{"compound": "fluorinated m-HfO₂(1̄11) slab with 18.3 F atoms per nm² of surface", "system": "surface F atom (bonded to Hf; 0.5 Å below the adsorbate-free surface's top heavy atom) beside intact adsorbed SiH3(NiPr2), adsorbate coverage of 0.76 per nm²", "method": "r²SCAN ΔSCF on r²SCAN+rVV10 geometries", "remark": "its lab check passed, but had no case like this; the surface is metastable, as it has a lower form; a bond of the surface opens", "core-level F 1s binding energy (from the vacuum level of the adsorbate-free surface, calibrated to one measured line) [eV]": 691.15}